Relaxed structures from a DFT study of Fe on B's site at the As core of the 30° Shockley partial in BAs (F-43m)

They can include metastable forms and reference structures, such as a clean host or a free molecule. Learned potentials proposed many of the starting structures, and made any amorphous part.

The defect in the dipole's cell (As288B287Fe, charge +1, net moment 3.5 μB), relaxed in r2SCAN:
576
Lattice="18.0959 -16.6167 0.8433 17.1672 16.6167 -0.6945 0 0 13.5337" pbc="T T T"
As 10.557 7.952 -0.264
As 22.32 7.934 -0.155
B 12.531 8.636 -0.169
B 24.261 8.634 -0.221
B 14.586 3.108 -0.059
As 14.533 5.18 -0.115
As 20.401 5.177 -0.097
B 16.487 5.864 -0.095
B 22.34 5.873 -0.143
As 16.464 7.934 -0.109
B 18.417 8.615 -0.107
As 12.546 10.721 -0.149
As 18.416 10.681 -0.085
B 14.521 11.397 -0.089
B 20.364 11.356 -0.109
As 20.379 13.414 -0.06
As 18.512 2.414 -0.022
B 20.448 3.109 -0.049
As 14.569 13.473 -0.019
B 16.542 14.164 0.002
As 10.944 -0.378 0.107
B 12.828 0.338 0.055
B 18.597 0.342 0.065
B 10.948 -2.468 0.232
B 22.658 -2.407 0.225
As 24.713 -5.853 0.383
B 9.058 -5.314 0.38
As 9.061 -3.296 0.356
As 26.688 -3.017 0.422
As 7.092 -5.94 0.482
B 26.684 -5.129 0.473
B 5.149 -2.565 0.53
As 5.192 -0.529 0.597
B 28.707 -2.374 0.772
B 3.35 0.318 0.82
As 34.767 -0.358 0.972
B 32.853 0.353 1.02
As 3.569 2.402 1.031
B 5.58 3.063 1.133
As 28.852 -0.296 1.156
As 5.612 5.175 1.185
B 29.117 3.185 1.295
As 29.143 5.234 1.321
B 7.598 5.858 1.334
B 25.255 5.912 1.438
As 25.242 7.96 1.442
B 9.573 8.667 1.394
As 9.663 2.376 1.51
As 27.183 2.521 1.485
As 11.576 5.182 1.498
As 23.325 5.193 1.536
As 13.522 7.95 1.539
B 21.345 8.619 1.549
As 8.169 -0.561 1.555
As 21.438 2.421 1.643
B 11.619 3.102 1.565
B 23.363 3.127 1.58
As 17.473 5.175 1.607
B 13.538 5.872 1.557
B 19.42 5.863 1.595
As 19.397 7.931 1.581
B 15.485 8.63 1.579
As 15.493 10.706 1.604
As 21.341 10.682 1.565
B 17.455 11.388 1.618
B 21.536 0.349 1.727
As 15.58 2.415 1.659
B 17.524 3.105 1.657
As 17.493 13.463 1.682
B 19.452 14.149 1.668
As 13.753 -0.357 1.793
As 19.603 -0.348 1.759
As 25.399 -0.295 1.75
B 9.955 0.317 1.759
B 15.683 0.343 1.766
As 15.795 -14.173 1.859
B 17.754 -13.476 1.852
As 17.803 -11.403 1.914
B 19.767 -10.716 1.936
B 15.87 -7.944 1.946
As 15.854 -5.875 1.931
B 17.8 -5.184 1.923
As 11.914 -3.139 1.933
As 17.755 -3.113 1.87
B 13.841 -2.43 1.876
B 19.7 -2.42 1.87
B 13.918 -10.698 1.958
As 13.923 -8.635 1.973
As 19.784 -8.639 1.957
B 21.748 -7.95 2.001
As 21.741 -5.871 1.978
B 11.947 -5.208 1.979
B 23.703 -5.172 2.04
As 23.669 -3.093 1.966
B 8.075 -2.56 2.026
B 25.621 -2.357 2.022
As 25.701 -8.657 2.146
B 10.027 -7.98 2.069
As 10.017 -5.931 2.07
As 27.68 -5.851 2.208
B 6.118 -5.246 2.198
As 6.122 -3.187 2.22
B 27.167 0.569 2.173
B 29.666 -5.19 2.375
As 29.706 -3.11 2.45
Fe 6.304 0.433 2.382
B 31.708 -2.439 2.523
As 2.38 -0.372 2.506
B 0.463 0.345 2.549
As 31.901 -0.354 2.695
B 30.024 0.35 2.778
As 30.083 2.453 2.929
As 6.659 2.599 2.948
B 28.172 5.922 3.032
B 8.665 3.118 3.136
B 26.211 3.285 3.136
As 8.627 5.198 3.074
As 26.211 5.289 3.127
As 10.571 7.977 3.122
B 10.587 5.893 3.159
B 22.347 5.873 3.239
As 22.324 7.936 3.228
B 24.268 8.629 3.161
B 12.54 8.652 3.217
As 12.549 10.733 3.239
As 12.625 2.409 3.306
As 24.329 2.457 3.275
B 14.578 3.105 3.328
B 20.455 3.107 3.333
As 14.529 5.18 3.27
As 20.406 5.177 3.286
B 16.485 5.865 3.29
As 16.466 7.938 3.275
B 18.421 8.623 3.277
As 18.425 10.695 3.3
B 14.522 11.404 3.299
B 20.377 11.379 3.277
As 20.403 13.452 3.334
B 18.618 0.343 3.443
B 24.364 0.368 3.389
As 18.519 2.414 3.36
As 14.564 13.479 3.372
B 16.536 14.168 3.393
As 18.707 -14.18 3.534
B 16.765 -2.422 3.549
As 10.804 -0.388 3.529
As 16.685 -0.349 3.462
As 22.479 -0.337 3.457
B 12.74 0.337 3.47
B 14.85 -13.465 3.575
B 20.687 -13.489 3.565
As 14.885 -11.395 3.63
As 20.741 -11.41 3.628
B 16.835 -10.707 3.613
As 16.847 -8.635 3.634
B 18.801 -7.947 3.641
As 18.788 -5.874 3.625
B 14.872 -5.189 3.621
B 20.742 -5.185 3.649
As 14.829 -3.119 3.571
As 20.697 -3.112 3.588
B 10.925 -2.452 3.624
B 22.644 -2.407 3.611
B 22.717 -10.725 3.701
As 11.008 -8.65 3.737
As 22.738 -8.638 3.709
B 12.948 -7.95 3.675
As 12.933 -5.887 3.661
B 24.712 -7.949 3.804
As 24.716 -5.852 3.766
B 9.026 -5.227 3.769
As 9.007 -3.153 3.752
As 26.703 -3.03 3.799
As 7.089 -5.928 3.866
B 26.691 -5.135 3.854
B 5.181 -2.477 3.978
B 27.228 0.565 3.998
B 28.735 -2.391 4.135
As 5.205 -0.387 4.226
B 3.329 0.349 4.242
As 34.744 -0.354 4.383
As 28.985 -0.319 4.417
B 32.823 0.353 4.432
As 3.56 2.442 4.413
B 5.553 3.191 4.547
B 29.136 3.192 4.644
As 5.595 5.245 4.589
As 27.215 2.513 4.716
As 29.15 5.237 4.693
B 7.597 5.876 4.72
B 25.254 5.915 4.849
As 25.242 7.962 4.842
B 9.574 8.674 4.781
As 9.647 2.382 4.908
As 11.572 5.179 4.887
As 23.323 5.195 4.927
B 13.536 5.869 4.944
As 13.521 7.949 4.923
B 21.343 8.618 4.932
As 25.526 -0.28 5.011
As 15.583 2.415 5.04
As 21.434 2.421 5.035
B 11.614 3.095 4.96
B 17.526 3.105 5.038
B 23.358 3.129 4.971
As 17.474 5.176 4.989
B 19.421 5.864 4.976
As 19.397 7.931 4.964
B 15.486 8.63 4.963
As 15.496 10.705 4.987
As 21.338 10.68 4.951
B 17.458 11.391 5.002
B 15.691 0.343 5.134
B 21.517 0.348 5.135
As 17.495 13.465 5.066
B 19.449 14.164 5.054
As 15.786 -14.172 5.25
B 17.747 -13.474 5.24
As 13.765 -0.357 5.156
As 19.593 -0.349 5.161
B 9.787 0.315 5.22
As 17.8 -11.401 5.298
B 13.922 -10.695 5.337
B 19.764 -10.711 5.319
As 19.784 -8.635 5.339
B 15.871 -7.944 5.329
As 15.854 -5.875 5.314
B 17.8 -5.185 5.307
As 11.916 -3.14 5.308
As 17.754 -3.114 5.255
As 23.683 -3.08 5.344
B 13.842 -2.43 5.253
B 19.697 -2.421 5.256
As 13.926 -8.633 5.355
B 10.026 -7.979 5.439
B 21.749 -7.945 5.386
As 10.017 -5.928 5.43
As 21.744 -5.864 5.361
B 11.949 -5.209 5.356
B 23.71 -5.164 5.421
B 25.647 -2.344 5.385
As 25.703 -8.645 5.534
B 8.035 -2.549 5.515
As 27.678 -5.845 5.597
B 6.112 -5.258 5.585
As 6.11 -3.204 5.632
B 29.66 -5.183 5.765
As 29.693 -3.098 5.846
B 31.689 -2.431 5.916
As 8.011 -0.541 5.882
As 2.356 -0.357 5.898
B 0.459 0.356 5.939
B 6.199 0.352 5.894
As 31.803 -0.34 6.112
B 29.853 0.383 6.2
As 6.528 2.413 6.211
As 30.033 2.465 6.319
B 28.179 5.908 6.411
B 8.576 3.044 6.5
B 26.273 3.115 6.507
As 8.581 5.151 6.458
As 26.246 5.197 6.502
B 10.56 5.86 6.542
As 10.558 7.957 6.505
B 24.261 8.636 6.543
B 22.34 5.874 6.623
As 22.32 7.935 6.611
B 12.532 8.639 6.599
As 12.546 10.723 6.619
B 24.514 0.38 6.737
As 12.639 2.409 6.687
As 18.513 2.414 6.744
As 24.352 2.439 6.65
B 14.587 3.108 6.711
B 20.448 3.109 6.717
As 14.534 5.181 6.654
As 20.401 5.177 6.669
B 16.488 5.867 6.673
As 16.467 7.939 6.659
B 18.422 8.624 6.661
As 18.425 10.696 6.684
B 14.521 11.399 6.679
B 20.376 11.382 6.661
As 14.567 13.475 6.749
As 20.397 13.455 6.719
As 16.668 -0.351 6.848
As 22.561 -0.338 6.818
B 12.799 0.336 6.831
B 18.597 0.341 6.83
B 16.538 14.168 6.773
As 18.707 -14.171 6.918
B 20.684 -13.467 6.948
B 16.761 -2.424 6.932
As 10.899 -0.38 6.894
B 14.826 -13.471 6.963
As 14.876 -11.398 7.015
As 20.737 -11.393 7.016
B 16.83 -10.709 6.998
As 16.846 -8.636 7.018
B 18.801 -7.947 7.026
As 12.929 -5.889 7.043
As 18.79 -5.873 7.008
B 14.869 -5.19 7.003
B 20.746 -5.182 7.033
As 14.824 -3.12 6.954
As 20.704 -3.107 6.97
B 10.938 -2.467 7.002
B 22.658 -2.407 6.991
B 22.708 -10.692 7.1
As 11.003 -8.652 7.117
As 22.733 -8.619 7.105
B 12.946 -7.954 7.057
B 9.052 -5.298 7.148
As 9.049 -3.275 7.134
B 24.711 -7.941 7.192
As 7.091 -5.937 7.248
As 24.713 -5.846 7.152
B 26.685 -5.126 7.241
As 26.688 -3.014 7.189
B 5.171 -2.471 7.362
B 28.707 -2.373 7.54
As 5.214 -0.368 7.535
B 3.328 0.356 7.61
As 34.749 -0.353 7.751
B 32.841 0.355 7.794
As 3.544 2.44 7.794
As 28.852 -0.295 7.923
B 5.55 3.122 7.887
As 5.597 5.201 7.95
B 29.117 3.184 8.061
As 29.143 5.233 8.087
B 7.585 5.862 8.102
B 25.257 5.908 8.201
As 25.244 7.953 8.203
B 9.569 8.665 8.162
As 9.654 2.369 8.272
As 27.183 2.521 8.251
B 11.614 3.094 8.333
B 23.364 3.126 8.345
As 11.569 5.174 8.266
As 23.325 5.191 8.301
B 13.534 5.868 8.326
As 13.519 7.947 8.307
As 19.398 7.931 8.348
B 15.484 8.63 8.347
B 21.345 8.617 8.315
As 21.342 10.679 8.331
As 15.582 2.414 8.426
As 21.438 2.42 8.409
B 17.526 3.104 8.424
As 17.474 5.175 8.374
B 19.421 5.863 8.361
As 15.493 10.706 8.371
B 17.455 11.392 8.386
B 19.45 14.16 8.438
As 8.09 -0.563 8.496
As 19.605 -0.349 8.524
As 25.398 -0.294 8.518
B 15.684 0.342 8.528
B 21.536 0.348 8.493
As 17.493 13.466 8.45
As 15.79 -14.171 8.628
B 17.748 -13.47 8.622
As 17.756 -3.114 8.636
B 13.842 -2.432 8.641
B 19.701 -2.421 8.636
As 13.754 -0.359 8.554
B 9.905 0.313 8.556
As 17.799 -11.398 8.683
B 13.918 -10.699 8.724
B 19.761 -10.708 8.707
As 13.924 -8.636 8.739
As 19.782 -8.632 8.727
B 15.87 -7.945 8.712
As 15.854 -5.876 8.696
B 11.95 -5.212 8.743
B 17.801 -5.185 8.689
As 11.916 -3.144 8.697
As 23.669 -3.091 8.734
B 10.028 -7.985 8.83
B 21.744 -7.939 8.777
As 10.02 -5.937 8.829
As 21.739 -5.864 8.75
B 23.703 -5.169 8.809
B 8.069 -2.572 8.819
B 25.621 -2.356 8.79
As 25.698 -8.655 8.916
B 27.166 0.57 8.941
As 27.679 -5.851 8.977
B 6.12 -5.261 8.963
As 6.129 -3.209 8.995
B 29.664 -5.191 9.143
As 29.704 -3.111 9.218
B 6.345 0.315 9.178
B 31.704 -2.439 9.291
As 2.37 -0.361 9.277
B 0.454 0.351 9.323
As 31.892 -0.354 9.467
B 30.018 0.351 9.548
As 6.559 2.382 9.562
As 30.081 2.454 9.698
As 8.583 5.14 9.835
B 28.173 5.92 9.797
B 8.584 3.029 9.871
B 26.211 3.285 9.903
As 26.211 5.289 9.893
B 10.558 5.855 9.923
As 10.556 7.954 9.888
B 24.272 8.614 9.922
As 24.328 2.457 10.042
As 14.529 5.177 10.036
B 22.347 5.869 10.005
As 16.465 7.937 10.041
As 22.324 7.93 9.992
B 12.529 8.638 9.984
B 18.421 8.622 10.043
As 12.542 10.725 10.005
B 20.381 11.378 10.041
As 12.627 2.403 10.069
As 18.52 2.413 10.126
B 14.579 3.104 10.093
B 20.456 3.106 10.099
As 20.406 5.174 10.052
B 16.485 5.864 10.056
As 18.426 10.694 10.065
B 14.517 11.399 10.066
As 20.412 13.45 10.094
As 14.56 13.476 10.138
As 16.689 -0.351 10.225
As 22.478 -0.337 10.225
B 12.755 0.332 10.23
B 18.62 0.342 10.208
B 24.363 0.368 10.156
B 16.531 14.166 10.159
As 18.701 -14.175 10.303
B 14.848 -13.463 10.345
B 20.679 -13.478 10.335
As 14.832 -3.121 10.336
B 16.767 -2.423 10.314
As 10.827 -0.394 10.291
As 14.883 -11.394 10.399
As 20.736 -11.404 10.4
B 16.833 -10.706 10.383
As 16.846 -8.634 10.403
B 12.949 -7.952 10.441
B 18.8 -7.946 10.412
As 12.935 -5.889 10.426
As 18.787 -5.873 10.394
B 14.874 -5.19 10.386
B 20.741 -5.182 10.42
As 20.696 -3.111 10.357
B 10.931 -2.463 10.388
B 22.643 -2.406 10.379
B 22.713 -10.723 10.471
As 11.009 -8.653 10.501
As 22.736 -8.638 10.483
As 24.715 -5.853 10.535
B 9.036 -5.254 10.53
As 9.022 -3.193 10.518
B 24.71 -7.95 10.574
As 7.096 -5.952 10.625
B 26.69 -5.136 10.622
As 26.702 -3.031 10.566
B 5.203 -2.492 10.729
As 5.337 -0.404 10.84
B 27.225 0.565 10.767
B 28.733 -2.391 10.902
B 3.409 0.333 10.953
As 34.738 -0.357 11.149
As 28.982 -0.319 11.187
B 32.818 0.353 11.201
As 3.563 2.42 11.166
B 5.565 3.092 11.256
As 5.606 5.178 11.325
B 29.135 3.193 11.412
As 27.214 2.514 11.484
As 29.148 5.238 11.462
B 7.588 5.851 11.482
B 9.568 8.663 11.546
As 11.564 5.166 11.649
B 25.254 5.912 11.617
As 25.243 7.958 11.61
As 9.633 2.353 11.657
B 11.603 3.084 11.716
B 23.358 3.129 11.738
As 23.322 5.194 11.695
B 13.531 5.863 11.708
B 19.42 5.86 11.742
As 13.517 7.942 11.689
As 19.396 7.926 11.73
B 15.483 8.625 11.729
B 21.342 8.609 11.696
As 21.337 10.666 11.713
As 25.524 -0.28 11.778
As 15.585 2.414 11.805
As 21.434 2.421 11.802
B 17.527 3.104 11.805
As 17.474 5.174 11.755
As 15.493 10.701 11.752
B 17.456 11.385 11.767
As 17.494 13.46 11.827
B 19.451 14.148 11.809
As 13.782 -0.358 11.916
As 19.592 -0.348 11.929
B 15.701 0.342 11.896
B 21.516 0.349 11.903
As 15.786 -14.173 12.019
B 17.748 -13.474 12.011
As 17.753 -3.113 12.023
B 13.849 -2.432 12.018
B 19.696 -2.42 12.025
B 9.831 0.296 11.97
As 17.8 -11.401 12.068
B 13.921 -10.694 12.105
B 19.765 -10.714 12.092
As 13.925 -8.633 12.124
As 19.784 -8.637 12.11
B 15.87 -7.943 12.098
As 15.853 -5.875 12.083
As 21.744 -5.867 12.131
B 11.953 -5.213 12.122
B 17.799 -5.184 12.075
As 11.924 -3.145 12.073
As 23.682 -3.081 12.112
B 10.029 -7.987 12.206
B 21.749 -7.949 12.157
As 10.023 -5.941 12.196
B 23.709 -5.165 12.189
B 25.646 -2.344 12.152
As 25.699 -8.663 12.298
B 6.119 -5.291 12.337
B 8.055 -2.601 12.262
As 27.675 -5.852 12.363
As 6.124 -3.257 12.368
B 29.657 -5.187 12.532
As 29.692 -3.102 12.613
As 8.074 -0.594 12.586
As 2.395 -0.376 12.625
B 6.25 0.288 12.565
B 31.687 -2.433 12.682
B 0.483 0.347 12.683
As 31.802 -0.341 12.879
B 29.852 0.383 12.968
As 6.544 2.355 12.96
As 30.033 2.465 13.087
As 8.581 5.134 13.22
B 28.178 5.909 13.181
B 8.58 3.021 13.262
B 26.272 3.116 13.276
As 26.245 5.199 13.271
B 10.559 5.853 13.306
As 12.639 2.409 13.449
As 24.351 2.44 13.418
B 24.513 0.38 13.505
As 16.668 -0.35 13.616
As 22.56 -0.337 13.585
As 18.718 -14.181 13.683
B 14.826 -13.471 13.731
B 20.699 -13.493 13.717
As 14.825 -3.119 13.723
As 20.704 -3.107 13.737
B 16.761 -2.423 13.7
As 14.875 -11.398 13.783
As 20.745 -11.415 13.781
B 16.83 -10.71 13.767
As 16.845 -8.636 13.786
B 12.945 -7.953 13.826
B 18.801 -7.947 13.794
As 12.928 -5.888 13.813
As 18.789 -5.873 13.776
B 14.868 -5.189 13.772
B 20.745 -5.182 13.8
B 22.722 -10.737 13.85
As 11.002 -8.651 13.888
As 22.741 -8.646 13.865
B 24.711 -7.951 13.955
